Simulation summary

Crystal	System	Functional	Remark	Reaction barrier measured from the adsorbed reactant [eV]	Reverse reaction barrier with respect to separately adsorbed products [eV]	ETS − E(gas-phase reactant) [eV]	ΔΔE_TS (covered − clean, each vs. gas phase) [eV]
Si2H6* → 2 SiH3* over Si-terminated tetragonal MoSi2(112) bearing 4.8 Cl atoms/nm²	1.24 nm² cell	r²SCAN+rVV10//rev-vdW-DF2	the same calculation in rev-vdW-DF2 missed its lab check on clean surfaces' barriers; the surface itself rearranges; the layer rearranges into a higher form than its reference, and a lower one may exist; DFT didn't follow the whole path; further bonds break past the saddle	0.82	1.32	0.49	0.34